crystal & case & functional & remark & BDE(0 K) [eV] \\
\hline
CH2FI → CHFI + H (gas phase) & - & CCSD(T)//ωB97X-D3(BJ) & not checked against measurements & 4.20 \\
the gas-phase dissociation MoCl2(NCMe) → MoCl2 + MeCN & NCMe: acetonitrile & ωB97M-V//ωB97X-D3(BJ) & not checked against measurements & 1.58 \\
the gas-phase dissociation GaCl(OH2) → GaCl + H2O & - & B2GP-PLYP-D3(BJ)//ωB97X-D3(BJ) & not checked against measurements & 0.29 \\
the gas-phase dissociation GaMeCl → GaMe + Cl & - & PBE0-D3(BJ)//ωB97X-D3(BJ) & not checked against measurements & 3.02 \\